Calculated properties

Within PBEsol ΔSCF on HSE06 geometries, an O atom (bonded to 2 Si at 1.62 Å with an angle of 171°; 2.2 Å from the defect's centre; 2.0 Å into the amorphous SiO2 from the interface) at an O vacancy (charge 0; 1.4 Å into the amorphous SiO2 from the interface) in a stack of Si(001)–SiO₂ interface model 2 (remark: atoms' shifts narrowly missed their lab check; one small model of the interface) is found to have an O 1s binding energy shift with respect to the same atom without the defect of -0.21 eV, a contribution of initial-state effects to the oxygen 1s XPS shift compared with the same atom without the defect of 0.13 eV and a screening part of the defect-induced O 1s core-level shift (same atom, with vs. without the defect) of -0.34 eV. Within LAK ΔSCF on r2SCAN geometries, an O atom (neighbours In at 2.04 Å (which has 5 O), In at 2.08 Å (6 O), In at 2.09 Å (5 O)) in amorphous mixed oxide of indium, gallium and zinc in the atomic proportions 10:1:1 (non-defective cell, melt-quench realization 4) (remark: not checked against measurements; a learned potential made the glass) is found to have an oxygen 1s core-level binding energy minus its mean value in the film without defects of -0.27 eV. An O atom (neighbours Zn at 2.03 Å (which has 4 O), Zn at 2.03 Å (4 O), In at 2.13 Å (6 O), In at 2.25 Å (6 O)) in amorphous In-Ga-Zn oxide (In:Ga:Zn = 2:1:1) (defect-free, quenched sample 4) was studied in r2SCAN ΔSCF (remark: not checked against measurements; a learned potential made the glass), where its oxygen 1s core-level binding energy minus its mean value in the film without defects equals -0.28 eV. An O atom (neighbours Ga at 1.83 Å (which has 4 O), Zn at 1.93 Å (4 O), Zn at 1.98 Å (5 O); 3.64 Å from the defect) at an O vacancy holding one H (charge -1; as H on metal; the missing O was bonded to 1 In, 1 Ga and 1 Zn; nearest metals Ga at 1.4 Å, In at 1.7 Å, Zn at 2.2 Å, Zn at 3.3 Å and In at 3.5 Å) in amorphous InGaZnO₄ (a-InGaZnO₄) was studied in HSE06 ΔSCF on r2SCAN geometries (remark: not checked against measurements; a learned potential made the glass; metals trap two of the electrons, and in HSE06 such forms are almost never as stable as charge +1; without the cell's charged background, about 0.2 eV higher per unit of positive charge), where its oxygen 1s core-level binding energy minus its mean value in the film without defects equals -0.26 eV.